Relaxed structures from a DFT study of W on Si's site at the Si core of the basal 30° Shockley partial in SiC (P63mc)

They can include metastable forms and reference structures, such as a clean host or a free molecule. Learned potentials proposed many of the starting structures, and made any amorphous part.

The defect in the dipole's cell (C448Si447W, charge -2), relaxed in r2SCAN with forces of up to 0.26 eV/Å left:
896
Lattice="19.1785 -20.1684 -0.681 18.2296 20.1684 0.7312 0 0 12.3107" pbc="T T T"
Si 11.87 0.265 0.047
Si 20.82 -2.198 0.133
C 15.396 -0.33 0.088
C 17.27 -17.956 0.194
Si 20.833 -17.332 0.196
C 20.897 -5.352 0.241
Si 19.108 -4.728 0.229
C 19.051 -2.833 0.159
C 24.432 -2.795 0.183
Si 15.493 -2.219 0.195
Si 26.227 -2.133 0.208
C 15.554 -15.432 0.293
C 20.889 -15.441 0.25
Si 19.112 -14.809 0.263
C 19.142 -12.912 0.294
C 24.503 -12.927 0.314
Si 15.583 -12.291 0.331
Si 20.925 -12.29 0.293
C 15.593 -10.403 0.329
C 20.933 -10.398 0.303
Si 17.369 -9.773 0.305
Si 22.715 -9.761 0.323
C 17.362 -7.878 0.286
C 22.706 -7.861 0.316
Si 15.583 -7.261 0.301
Si 20.92 -7.242 0.283
C 15.563 -5.375 0.273
Si 13.783 -4.756 0.313
Si 24.478 -4.69 0.276
C 13.742 -2.862 0.277
Si 10.25 -2.318 0.338
C 13.807 -12.903 0.373
C 10.258 -10.39 0.432
C 26.288 -10.404 0.382
Si 12.037 -9.777 0.381
Si 28.072 -9.764 0.448
C 12.033 -7.892 0.36
Si 10.254 -7.287 0.42
Si 26.284 -7.211 0.39
C 10.25 -5.413 0.423
C 26.275 -5.313 0.358
C 28.066 -7.856 0.472
Si 8.479 -4.785 0.497
Si 29.886 -4.649 0.538
C 8.487 -2.906 0.536
C 31.664 -5.339 0.591
C 29.92 -2.742 0.563
Si 4.997 -2.221 0.65
Si 8.668 0.248 0.592
C 3.221 -2.844 0.664
Si 31.76 -2.166 0.679
C 5.075 -0.327 0.748
C 31.975 -0.332 0.808
Si 3.325 0.313 0.776
Si 35.412 0.32 0.835
C 3.427 2.203 0.873
Si 7.051 2.788 0.937
W 29.897 -0.034 0.958
C 8.849 2.115 0.989
Si 33.731 2.842 0.968
C 7.091 4.685 0.995
Si 5.303 5.339 0.964
Si 7.112 7.862 1.039
C 30.193 2.216 1.087
Si 10.699 5.298 1.122
Si 32.012 5.365 1.083
C 10.691 7.211 1.123
Si 28.51 2.941 1.157
C 28.484 4.825 1.174
Si 26.716 5.417 1.248
C 26.707 7.301 1.237
Si 12.473 7.855 1.205
Si 28.49 7.899 1.179
C 12.465 9.753 1.213
Si 24.928 10.398 1.231
C 24.929 12.281 1.225
Si 12.466 12.938 1.244
C 24.991 2.262 1.321
C 12.499 4.683 1.259
C 23.179 4.757 1.326
Si 16.079 5.35 1.328
Si 21.406 5.373 1.345
C 16.053 7.246 1.283
C 21.383 7.266 1.311
Si 17.829 7.877 1.305
Si 23.155 7.897 1.287
C 17.819 9.765 1.292
C 23.149 9.778 1.268
Si 14.247 10.395 1.26
Si 19.597 10.4 1.293
C 14.25 12.294 1.279
C 19.604 12.293 1.299
Si 17.826 12.918 1.307
Si 23.159 12.909 1.271
C 17.852 14.806 1.336
C 23.174 14.792 1.301
Si 16.076 15.443 1.334
Si 21.409 15.432 1.336
Si 25.066 0.359 1.439
C 14.342 2.19 1.424
C 19.706 2.217 1.43
Si 12.526 2.787 1.354
Si 17.921 2.837 1.429
Si 23.226 2.867 1.375
C 17.866 4.726 1.36
C 16.13 17.336 1.394
Si 17.916 17.967 1.414
C 23.332 -0.295 1.522
Si 19.81 0.321 1.536
C 18.004 19.861 1.494
C 18.059 -0.321 1.576
Si 14.454 0.299 1.601
C 19.932 -17.958 1.72
Si 18.162 -17.33 1.74
C 16.394 -2.845 1.733
C 21.727 -2.821 1.694
Si 18.152 -2.21 1.687
Si 23.505 -2.178 1.687
C 12.664 -0.351 1.695
C 18.217 -15.437 1.797
Si 16.443 -14.807 1.83
Si 21.791 -14.815 1.798
C 21.82 -12.916 1.829
Si 18.251 -12.29 1.838
C 18.261 -10.4 1.842
Si 20.039 -9.767 1.839
C 14.695 -7.879 1.849
C 20.031 -7.871 1.824
Si 18.249 -7.252 1.817
C 18.226 -5.364 1.781
C 23.581 -5.334 1.817
Si 16.443 -4.739 1.794
Si 21.785 -4.715 1.774
C 27.18 -2.742 1.81
Si 12.829 -2.234 1.809
C 16.473 -12.91 1.861
Si 12.925 -12.279 1.921
Si 23.606 -12.293 1.85
C 12.928 -10.396 1.912
C 23.61 -10.397 1.868
Si 14.702 -9.773 1.871
Si 25.394 -9.759 1.912
C 25.386 -7.852 1.918
Si 12.914 -7.267 1.886
Si 23.599 -7.227 1.859
C 12.895 -5.379 1.869
Si 11.114 -4.759 1.945
Si 27.186 -4.647 1.902
Si 9.366 -9.777 1.979
C 9.363 -7.898 1.965
Si 7.59 -7.277 2.024
Si 28.966 -7.21 2.026
C 7.598 -5.4 2.046
C 28.975 -5.31 2.041
C 11.068 -2.831 1.952
Si 5.838 -4.75 2.105
Si 7.665 -2.259 2.117
Si 32.578 -4.716 2.157
C 5.877 -2.856 2.163
C 32.632 -2.834 2.224
Si 2.345 -2.207 2.214
Si 29.004 -2.077 2.166
C 7.828 -0.367 2.195
Si 34.418 -2.194 2.26
C 2.421 -0.312 2.292
Si 0.664 0.32 2.314
Si 6.025 0.288 2.276
C 34.519 -0.302 2.369
Si 32.738 0.342 2.385
Si 27.639 0.56 2.436
C 6.127 2.175 2.444
Si 4.343 2.82 2.429
C 32.848 2.229 2.507
C 4.396 4.713 2.487
Si 9.782 2.728 2.619
Si 31.077 2.848 2.574
C 9.793 4.645 2.625
C 31.13 4.758 2.635
Si 8.001 5.31 2.558
C 8.009 7.221 2.583
C 27.6 2.386 2.714
Si 29.372 5.41 2.699
C 29.377 7.297 2.711
Si 9.793 7.852 2.651
C 9.788 9.754 2.676
Si 11.569 10.397 2.742
Si 25.848 2.926 2.83
C 25.821 4.801 2.805
Si 13.397 5.33 2.799
Si 24.055 5.399 2.849
C 13.376 7.23 2.759
C 24.041 7.286 2.824
Si 15.155 7.868 2.81
Si 20.495 7.885 2.848
Si 25.819 7.902 2.781
C 15.145 9.759 2.804
C 20.486 9.771 2.831
C 25.815 9.779 2.763
Si 16.926 10.396 2.828
Si 22.263 10.403 2.811
C 11.569 12.301 2.767
C 16.933 12.291 2.84
C 22.268 12.291 2.812
Si 15.151 12.919 2.827
Si 20.495 12.916 2.839
C 29.056 -0.368 2.879
C 11.608 2.136 2.897
C 22.355 2.232 2.935
C 15.192 4.713 2.868
C 20.527 4.737 2.896
Si 18.748 5.361 2.892
C 18.721 7.256 2.851
C 15.179 14.806 2.857
C 20.517 14.802 2.869
Si 18.746 15.438 2.885
C 18.795 17.331 2.942
C 26.011 -0.236 2.97
Si 22.449 0.335 3.047
C 17.039 2.206 2.977
Si 15.242 2.824 2.951
Si 20.58 2.848 2.956
C 15.405 -0.334 3.133
C 20.698 -0.31 3.094
Si 17.153 0.311 3.09
C 19.049 -2.833 3.24
Si 20.817 -2.198 3.213
C 17.273 -17.953 3.272
Si 20.835 -17.333 3.27
C 20.889 -15.441 3.327
Si 19.112 -14.809 3.34
C 15.564 -5.375 3.348
C 20.895 -5.353 3.321
Si 19.106 -4.728 3.308
C 13.743 -2.866 3.334
C 24.443 -2.784 3.261
Si 15.493 -2.222 3.26
Si 26.243 -2.105 3.27
Si 11.793 0.255 3.296
C 15.556 -15.428 3.372
C 19.143 -12.912 3.372
C 24.501 -12.924 3.391
Si 15.586 -12.288 3.408
Si 20.925 -12.29 3.37
C 15.594 -10.4 3.404
C 20.933 -10.398 3.38
Si 17.37 -9.771 3.381
Si 22.714 -9.762 3.4
C 12.034 -7.891 3.437
C 17.363 -7.877 3.362
C 22.705 -7.863 3.393
Si 15.584 -7.261 3.378
Si 20.92 -7.243 3.361
C 26.279 -5.306 3.433
Si 13.784 -4.758 3.386
Si 24.482 -4.684 3.353
C 13.81 -12.896 3.452
C 10.257 -10.388 3.51
C 26.289 -10.405 3.46
Si 12.037 -9.776 3.456
Si 28.072 -9.764 3.524
C 28.067 -7.855 3.547
Si 10.253 -7.288 3.488
Si 26.285 -7.208 3.466
C 10.248 -5.416 3.494
Si 8.477 -4.791 3.586
Si 29.902 -4.693 3.617
C 8.475 -2.917 3.646
Si 10.23 -2.316 3.598
C 31.677 -5.364 3.668
C 3.221 -2.843 3.735
C 29.954 -2.828 3.68
Si 4.998 -2.221 3.719
Si 31.731 -2.18 3.754
C 5.084 -0.326 3.791
Si 3.328 0.313 3.832
Si 8.595 0.263 3.841
C 31.848 -0.284 3.934
Si 35.419 0.323 3.91
C 3.429 2.203 3.947
Si 7.037 2.803 4.022
Si 33.737 2.848 4.042
Si 5.3 5.344 4.042
Si 30.09 0.39 4.116
C 8.814 2.139 4.085
C 30.207 2.268 4.149
C 7.083 4.695 4.074
Si 7.112 7.862 4.117
C 10.219 -0.506 4.16
Si 28.47 2.926 4.238
Si 10.701 5.298 4.196
Si 32.019 5.378 4.156
C 10.692 7.211 4.198
C 12.504 4.688 4.33
C 28.485 4.808 4.255
Si 26.714 5.414 4.325
C 26.709 7.298 4.315
Si 12.474 7.854 4.281
Si 28.49 7.903 4.256
C 12.466 9.752 4.291
C 23.15 9.778 4.346
Si 14.25 10.391 4.337
Si 24.928 10.399 4.308
C 24.93 12.283 4.302
Si 12.473 12.924 4.321
Si 23.159 12.909 4.346
C 24.995 2.266 4.399
Si 12.539 2.797 4.426
C 17.865 4.725 4.438
C 23.181 4.756 4.404
Si 16.078 5.349 4.407
Si 21.407 5.373 4.423
C 16.053 7.245 4.361
C 21.384 7.266 4.389
Si 17.829 7.877 4.383
Si 23.155 7.897 4.365
C 17.818 9.765 4.37
Si 19.597 10.4 4.371
C 14.256 12.287 4.357
C 19.604 12.293 4.377
Si 17.826 12.917 4.384
C 17.853 14.805 4.414
C 23.175 14.793 4.374
Si 16.078 15.443 4.41
Si 21.409 15.432 4.411
Si 25.114 0.371 4.495
C 14.359 2.191 4.496
C 19.704 2.216 4.51
Si 17.918 2.835 4.508
Si 23.227 2.866 4.452
C 16.134 17.335 4.47
Si 17.918 17.966 4.491
C 23.359 -0.286 4.591
Si 19.8 0.32 4.617
C 18.007 19.861 4.572
C 18.042 -0.319 4.657
Si 14.539 0.298 4.664
C 19.936 -17.958 4.797
Si 18.165 -17.33 4.817
C 16.383 -2.842 4.812
C 21.731 -2.819 4.77
Si 18.145 -2.209 4.765
Si 23.509 -2.172 4.759
C 12.849 -0.366 4.752
C 18.219 -15.437 4.875
Si 16.445 -14.805 4.908
Si 21.788 -14.811 4.876
C 16.473 -12.908 4.939
C 21.818 -12.913 4.907
Si 18.252 -12.29 4.916
Si 23.606 -12.293 4.929
C 18.26 -10.4 4.92
C 23.61 -10.397 4.946
Si 14.708 -9.777 4.948
Si 20.039 -9.767 4.917
C 14.706 -7.892 4.927
C 20.029 -7.871 4.902
Si 18.247 -7.252 4.895
Si 23.599 -7.228 4.934
C 12.928 -5.418 4.946
C 18.222 -5.363 4.859
C 23.581 -5.335 4.891
Si 16.438 -4.737 4.872
Si 21.786 -4.714 4.851
C 27.199 -2.727 4.886
Si 12.875 -2.261 4.883
Si 12.927 -12.275 4.999
C 12.929 -10.393 4.99
Si 25.394 -9.759 4.989
C 9.365 -7.89 5.044
C 25.387 -7.851 4.994
Si 12.931 -7.287 4.964
Si 11.155 -4.838 5.019
Si 27.193 -4.65 4.973
C 11.168 -3.008 5.021
Si 9.367 -9.773 5.057
Si 7.589 -7.279 5.103
Si 28.965 -7.221 5.105
C 7.59 -5.405 5.126
C 28.974 -5.327 5.119
Si 5.828 -4.756 5.183
Si 32.58 -4.717 5.226
C 5.844 -2.869 5.242
Si 7.602 -2.251 5.199
Si 29.037 -2.124 5.186
C 32.64 -2.826 5.29
Si 2.353 -2.208 5.291
Si 34.429 -2.199 5.335
C 7.616 -0.357 5.295
C 2.441 -0.312 5.368
C 34.533 -0.304 5.436
Si 0.674 0.319 5.39
Si 5.929 0.304 5.367
Si 32.775 0.333 5.463
C 6.102 2.189 5.524
Si 4.332 2.832 5.509
C 29.185 -0.259 5.615
C 32.853 2.227 5.581
C 4.389 4.721 5.565
Si 8.003 5.31 5.635
Si 9.8 2.741 5.686
Si 31.1 2.878 5.663
C 9.798 4.652 5.702
C 31.133 4.766 5.708
C 8.009 7.22 5.661
Si 9.794 7.85 5.728
C 27.593 2.372 5.794
Si 29.374 5.419 5.773
C 13.375 7.228 5.838
C 29.379 7.3 5.785
C 9.788 9.753 5.753
C 25.817 9.78 5.84
Si 11.57 10.394 5.82
C 11.57 12.296 5.845
C 10.246 -0.515 5.9
Si 25.843 2.924 5.909
C 15.191 4.712 5.949
C 25.823 4.799 5.885
Si 13.395 5.326 5.88
Si 24.055 5.398 5.927
C 18.722 7.255 5.928
C 24.043 7.285 5.902
Si 15.155 7.866 5.888
Si 20.496 7.884 5.926
Si 25.821 7.902 5.859
C 15.145 9.757 5.883
C 20.487 9.771 5.909
Si 16.926 10.395 5.906
Si 22.264 10.403 5.889
C 16.933 12.29 5.918
C 22.269 12.293 5.89
Si 15.152 12.918 5.904
Si 20.496 12.916 5.916
C 15.18 14.806 5.934
C 20.519 14.803 5.946
C 25.952 -0.285 6.044
C 11.639 2.154 5.956
C 22.36 2.231 6.013
Si 15.238 2.823 6.032
Si 20.583 2.846 6.033
C 20.529 4.736 5.974
Si 18.749 5.361 5.969
Si 18.748 15.439 5.962
C 18.8 17.332 6.019
Si 22.462 0.335 6.118
C 17.036 2.206 6.059
C 15.396 -0.33 6.244
C 20.707 -0.31 6.168
Si 11.87 0.265 6.203
Si 17.148 0.311 6.189
Si 27.601 0.55 6.17
C 17.274 -17.954 6.349
C 19.051 -2.833 6.315
C 24.431 -2.8 6.337
Si 20.819 -2.198 6.289
Si 26.217 -2.136 6.344
Si 20.834 -17.332 6.35
C 15.556 -15.43 6.449
C 20.889 -15.441 6.405
Si 19.113 -14.809 6.418
C 19.143 -12.911 6.449
Si 20.925 -12.29 6.448
C 17.363 -7.877 6.441
Si 20.92 -7.243 6.438
C 15.563 -5.374 6.429
C 20.896 -5.353 6.397
Si 19.107 -4.728 6.385
Si 24.476 -4.694 6.429
C 13.742 -2.862 6.433
Si 15.493 -2.219 6.35
C 13.809 -12.897 6.53
C 24.502 -12.927 6.469
Si 15.586 -12.288 6.487
C 15.594 -10.401 6.485
C 20.933 -10.398 6.458
C 26.288 -10.407 6.537
Si 12.037 -9.776 6.537
Si 17.37 -9.772 6.46
Si 22.714 -9.762 6.478
C 12.033 -7.891 6.515
C 22.705 -7.862 6.47
Si 15.583 -7.261 6.456
Si 26.285 -7.209 6.542
C 26.28 -5.302 6.506
Si 13.783 -4.756 6.469
Si 10.25 -2.318 6.493
C 10.258 -10.39 6.588
Si 28.071 -9.768 6.602
C 28.065 -7.861 6.625
Si 10.254 -7.287 6.576
C 10.25 -5.413 6.579
C 31.675 -5.354 6.743
Si 8.479 -4.785 6.652
Si 29.896 -4.695 6.684
C 8.487 -2.906 6.691
C 29.945 -2.809 6.734
Si 8.668 0.248 6.747
C 3.221 -2.844 6.819
Si 4.997 -2.221 6.805
Si 31.754 -2.192 6.833
C 5.076 -0.327 6.903
Si 3.326 0.313 6.93
C 31.901 -0.297 6.991
Si 35.422 0.322 6.988
C 3.427 2.203 7.028
Si 30.165 0.346 7.086
C 8.849 2.115 7.144
Si 7.051 2.788 7.092
Si 33.74 2.846 7.123
Si 5.303 5.338 7.119
C 30.215 2.252 7.202
C 7.091 4.685 7.151
Si 32.019 5.378 7.24
Si 7.112 7.86 7.194
Si 28.486 2.964 7.314
C 28.494 4.827 7.33
Si 10.699 5.298 7.277
C 10.691 7.211 7.278
Si 28.491 7.901 7.335
C 12.499 4.683 7.414
Si 26.715 5.416 7.404
C 16.054 7.245 7.439
C 26.71 7.298 7.393
Si 12.473 7.854 7.36
Si 23.157 7.895 7.443
C 12.466 9.751 7.368
C 17.819 9.765 7.447
C 23.15 9.777 7.424
Si 14.249 10.391 7.415
Si 19.597 10.4 7.448
Si 24.928 10.398 7.387
C 14.255 12.289 7.434
C 24.929 12.281 7.381
Si 12.472 12.926 7.398
Si 23.159 12.908 7.426
C 25.001 2.251 7.48
Si 12.526 2.786 7.51
Si 23.231 2.861 7.533
C 17.866 4.726 7.516
C 23.184 4.753 7.483
Si 16.079 5.35 7.484
Si 21.409 5.371 7.501
C 21.385 7.265 7.467
Si 17.829 7.876 7.46
C 19.604 12.293 7.455
Si 17.827 12.917 7.462
C 17.854 14.805 7.492
C 23.175 14.792 7.456
Si 16.079 15.441 7.489
Si 21.409 15.432 7.491
C 16.135 17.335 7.549
Si 25.089 0.347 7.599
C 14.342 2.19 7.579
C 19.707 2.216 7.587
Si 17.921 2.837 7.585
Si 17.921 17.965 7.568
C 18.008 19.86 7.647
C 18.061 -0.321 7.732
C 23.347 -0.297 7.683
Si 19.812 0.32 7.693
C 21.728 -2.822 7.849
Si 18.152 -2.209 7.843
Si 23.504 -2.181 7.842
Si 14.454 0.299 7.757
C 19.934 -17.957 7.875
Si 18.165 -17.328 7.897
C 18.226 -5.364 7.937
Si 16.443 -4.739 7.949
Si 21.784 -4.717 7.929
C 16.394 -2.845 7.889
C 12.664 -0.351 7.85
C 18.218 -15.437 7.952
Si 16.444 -14.806 7.988
Si 21.791 -14.816 7.954
C 16.473 -12.91 8.016
C 21.82 -12.916 7.985
Si 18.252 -12.29 7.994
Si 23.606 -12.294 8.006
C 18.261 -10.4 7.997
C 23.61 -10.398 8.023
Si 14.703 -9.773 8.027
Si 20.039 -9.767 7.994
C 14.695 -7.88 8.005
C 20.031 -7.871 7.98
Si 12.914 -7.267 8.042
Si 18.249 -7.252 7.973
Si 23.599 -7.23 8.013
C 12.895 -5.379 8.024
C 23.58 -5.337 7.97
C 27.206 -2.725 7.962
Si 12.829 -2.234 7.964
Si 12.926 -12.279 8.08
C 12.928 -10.397 8.068
Si 9.366 -9.777 8.135
Si 25.394 -9.76 8.065
C 9.363 -7.899 8.12
C 25.386 -7.853 8.069
Si 11.114 -4.759 8.101
Si 27.192 -4.655 8.051
C 11.068 -2.831 8.107
Si 7.59 -7.277 8.18
Si 28.964 -7.225 8.18
C 7.598 -5.4 8.201
C 28.973 -5.33 8.19
Si 5.838 -4.75 8.261
Si 32.578 -4.72 8.308
C 5.877 -2.856 8.318
Si 7.665 -2.259 8.273
Si 29.064 -2.158 8.267
C 32.636 -2.828 8.373
Si 2.347 -2.207 8.369
Si 34.43 -2.2 8.416
C 7.828 -0.367 8.351
C 2.424 -0.313 8.446
Si 6.025 0.288 8.432
C 34.535 -0.305 8.516
Si 0.669 0.32 8.468
Si 27.651 0.539 8.53
C 29.295 -0.299 8.575
Si 32.772 0.327 8.556
C 6.127 2.175 8.599
Si 4.343 2.82 8.584
C 4.396 4.713 8.643
C 32.853 2.222 8.658
Si 31.096 2.862 8.745
Si 8.001 5.31 8.714
C 8.009 7.22 8.739
Si 9.781 2.728 8.774
C 9.793 4.645 8.78
C 31.131 4.755 8.784
Si 9.793 7.851 8.806
C 9.787 9.753 8.832
C 27.626 2.364 8.877
Si 29.373 5.412 8.864
C 13.376 7.23 8.915
C 29.378 7.296 8.866
Si 25.822 7.9 8.938
C 25.816 9.777 8.918
Si 11.57 10.394 8.897
C 11.57 12.296 8.922
Si 25.862 2.911 8.991
C 15.192 4.713 9.024
C 25.831 4.79 8.961
Si 13.397 5.33 8.955
Si 18.749 5.36 9.047
Si 24.061 5.393 9.006
C 18.722 7.255 9.006
C 24.045 7.282 8.98
Si 15.155 7.867 8.965
Si 20.496 7.884 9.003
C 15.145 9.757 8.96
C 20.486 9.771 8.986
Si 16.926 10.396 8.983
Si 22.263 10.402 8.967
C 16.933 12.291 8.996
C 22.268 12.291 8.967
Si 15.152 12.918 8.983
Si 20.495 12.916 8.994
C 15.179 14.806 9.012
C 20.517 14.802 9.024
Si 18.747 15.438 9.041
C 11.608 2.136 9.052
C 17.038 2.206 9.132
C 22.359 2.23 9.091
Si 15.241 2.824 9.107
Si 20.582 2.846 9.111
C 20.529 4.736 9.052
C 18.798 17.33 9.097
C 26.057 -0.255 9.156
Si 17.152 0.31 9.245
Si 22.459 0.333 9.207
C 15.405 -0.334 9.288
C 20.704 -0.31 9.251
C 17.274 -17.954 9.426
Si 20.835 -17.333 9.427
C 19.051 -2.833 9.395
C 24.441 -2.791 9.41
Si 15.493 -2.222 9.415
Si 20.819 -2.198 9.369
Si 26.235 -2.128 9.433
C 15.556 -15.431 9.525
C 20.889 -15.441 9.483
Si 19.112 -14.81 9.496
C 19.143 -12.912 9.527
C 24.5 -12.924 9.547
Si 20.925 -12.29 9.526
C 20.933 -10.398 9.536
Si 17.369 -9.773 9.537
C 17.363 -7.878 9.517
C 22.705 -7.863 9.549
Si 15.584 -7.262 9.534
Si 20.92 -7.243 9.517
C 15.564 -5.375 9.503
C 20.896 -5.353 9.476
Si 13.784 -4.758 9.541
Si 19.107 -4.728 9.464
Si 24.48 -4.691 9.505
C 13.743 -2.866 9.489
Si 11.793 0.255 9.451
C 13.808 -12.905 9.607
Si 15.584 -12.292 9.563
C 15.593 -10.403 9.559
C 26.289 -10.405 9.615
Si 12.037 -9.777 9.613
Si 22.714 -9.763 9.556
C 12.034 -7.892 9.592
Si 10.253 -7.288 9.644
Si 26.284 -7.214 9.617
C 10.248 -5.416 9.649
C 26.277 -5.313 9.578
C 10.257 -10.39 9.666
Si 28.072 -9.765 9.681
C 28.067 -7.857 9.705
Si 8.477 -4.791 9.741
C 31.674 -5.361 9.822
Si 29.893 -4.709 9.76
C 8.475 -2.917 9.802
C 29.938 -2.837 9.8
Si 10.229 -2.316 9.754
C 3.221 -2.843 9.891
Si 4.999 -2.221 9.874
Si 31.743 -2.189 9.921
C 5.085 -0.326 9.947
Si 3.329 0.312 9.989
Si 8.595 0.263 9.996
C 31.873 -0.297 10.074
Si 35.431 0.322 10.066
Si 30.108 0.351 10.119
C 3.429 2.202 10.103
C 8.813 2.138 10.24
Si 7.037 2.803 10.178
Si 33.736 2.846 10.205
C 7.083 4.695 10.23
Si 5.3 5.344 10.198
C 10.219 -0.506 10.316
C 30.211 2.237 10.279
Si 32.014 5.364 10.325
Si 7.112 7.861 10.272
Si 28.482 2.914 10.407
C 28.49 4.8 10.411
Si 10.701 5.298 10.351
C 10.691 7.211 10.354
Si 12.474 7.854 10.437
Si 28.491 7.9 10.415
C 12.465 9.752 10.447
C 12.504 4.688 10.485
Si 26.719 5.408 10.485
C 16.053 7.245 10.517
C 21.385 7.265 10.544
C 26.711 7.294 10.471
Si 17.829 7.876 10.538
Si 23.157 7.895 10.52
C 17.818 9.765 10.525
C 23.15 9.777 10.5
Si 14.249 10.391 10.493
Si 19.597 10.4 10.526
Si 24.928 10.399 10.463
C 14.255 12.288 10.511
C 19.604 12.292 10.533
C 24.93 12.282 10.457
Si 12.472 12.924 10.476
Si 17.826 12.917 10.54
Si 23.159 12.909 10.502
C 23.175 14.793 10.529
C 25.002 2.262 10.553
Si 12.539 2.797 10.581
Si 23.233 2.863 10.608
C 17.865 4.725 10.593
C 23.183 4.754 10.559
Si 16.078 5.349 10.562
Si 21.409 5.372 10.578
C 17.853 14.804 10.57
Si 16.078 15.441 10.568
Si 21.409 15.432 10.566
C 16.137 17.333 10.626
Si 17.921 17.966 10.646
C 23.374 -0.288 10.749
Si 25.138 0.369 10.676
C 14.358 2.191 10.651
C 19.704 2.216 10.664
Si 17.918 2.835 10.662
C 18.014 19.86 10.725
C 18.041 -0.319 10.811
Si 14.539 0.298 10.819
Si 19.8 0.319 10.771
C 21.734 -2.819 10.925
Si 18.145 -2.208 10.92
Si 23.513 -2.174 10.918
C 12.848 -0.366 10.907
C 19.936 -17.959 10.953
Si 18.164 -17.331 10.975
C 18.218 -15.438 11.03
Si 21.788 -14.812 11.032
C 18.222 -5.363 11.014
C 23.582 -5.335 11.047
Si 16.438 -4.737 11.028
Si 21.788 -4.714 11.006
C 16.383 -2.842 10.967
C 27.155 -2.774 11.037
Si 12.875 -2.261 11.038
Si 16.443 -14.808 11.065
C 16.472 -12.911 11.094
C 21.818 -12.914 11.063
Si 18.251 -12.291 11.071
Si 23.606 -12.293 11.084
C 12.929 -10.396 11.145
C 18.26 -10.4 11.075
C 23.61 -10.397 11.102
Si 14.707 -9.779 11.104
Si 20.039 -9.768 11.072
Si 25.394 -9.759 11.144
C 14.706 -7.893 11.082
C 20.03 -7.871 11.057
C 25.387 -7.852 11.148
Si 12.931 -7.288 11.119
Si 18.247 -7.252 11.051
Si 23.6 -7.228 11.09
C 12.928 -5.418 11.102
Si 27.172 -4.671 11.132
Si 12.924 -12.28 11.155
Si 9.367 -9.773 11.213
C 9.365 -7.89 11.199
Si 11.155 -4.838 11.175
C 11.168 -3.008 11.176
Si 7.589 -7.279 11.258
Si 28.965 -7.214 11.265
C 7.59 -5.405 11.282
C 28.97 -5.314 11.277
Si 5.828 -4.756 11.339
Si 28.971 -2.179 11.283
Si 32.578 -4.718 11.383
C 5.844 -2.869 11.398
C 32.639 -2.838 11.44
Si 7.602 -2.251 11.354
Si 2.352 -2.207 11.447
C 29.002 -0.353 11.372
Si 34.426 -2.195 11.489
C 7.616 -0.357 11.451
C 2.441 -0.312 11.524
Si 0.673 0.318 11.548
Si 5.929 0.304 11.523
C 34.546 -0.304 11.578
Si 32.78 0.335 11.622
C 6.102 2.189 11.679
C 32.852 2.224 11.734
Si 4.332 2.832 11.665
C 4.389 4.721 11.721
Si 9.8 2.741 11.842
Si 8.003 5.311 11.791
C 8.009 7.221 11.817
C 27.595 2.367 11.95
Si 31.071 2.809 11.854
C 9.798 4.652 11.857
C 31.126 4.736 11.866
Si 29.374 5.405 11.936
C 29.379 7.294 11.941
Si 9.794 7.851 11.884
C 9.788 9.754 11.91
C 25.822 4.799 12.041
Si 13.395 5.327 12.036
C 13.375 7.228 11.994
Si 15.154 7.867 12.044
Si 25.82 7.901 12.014
C 15.144 9.758 12.039
C 25.816 9.78 11.994
Si 11.569 10.397 11.976
Si 22.264 10.403 12.044
C 11.569 12.3 12.001
C 22.269 12.293 12.045
C 10.246 -0.515 12.055
C 11.639 2.154 12.112
Si 25.852 2.923 12.065
C 15.19 4.713 12.104
C 20.528 4.737 12.128
Si 18.749 5.361 12.124
Si 24.057 5.398 12.083
C 18.722 7.255 12.083
C 24.042 7.286 12.057
Si 20.495 7.885 12.08
C 20.487 9.771 12.063
Si 16.925 10.396 12.061
C 16.932 12.29 12.074
Si 15.151 12.919 12.061
Si 20.495 12.917 12.072
C 15.179 14.805 12.09
C 20.519 14.803 12.102
Si 18.748 15.439 12.118
C 25.978 -0.266 12.238
C 17.036 2.207 12.214
C 22.359 2.231 12.165
Si 15.238 2.823 12.187
Si 20.582 2.847 12.187
C 18.799 17.332 12.176
C 20.705 -0.31 12.32
Si 17.148 0.311 12.343
Si 22.46 0.334 12.27
Si 27.673 0.529 12.257
